DFT results

| compound | space group | case | theory | result |
|---|---|---|---|---|
| orthorhombic Cd2IP | Pna2_1 | temperature: 300 | r2SCAN+rVV10 | maximum directional lattice thermal conductivity at 300 K from the Boltzmann transport equation with r2SCAN 0.63 W m⁻¹ K⁻¹; r2SCAN-BTE orientationally averaged lattice thermal conductivity at 300 K in the isotopically pure limit 0.58 W m⁻¹ K⁻¹; relative weight of four-phonon processes in the scattering of heat-conducting phonons at 300 K (r2SCAN Boltzmann transport) 28.0 %; r2SCAN BTE mean free path Λ50 at 50% thermal conductivity accumulation at 300 K 9.2 nm; aa component of the lattice thermal conductivity tensor at 300 K (BTE with r2SCAN force constants) 0.49 W m⁻¹ K⁻¹; r2SCAN lattice thermal conductivity κL in the b direction at 300 K from the phonon Boltzmann equation 0.60 W m⁻¹ K⁻¹ |
| orthorhombic Ga2Mg3Sb2Se2Te | Imm2 | donors: 5, acceptors: 5, bias: 0.3 | HSE06 with spin-orbit coupling | computed minimum direct gap minus fundamental gap 0.00 eV; m*_DOS,e (n side) 0.25 m0 |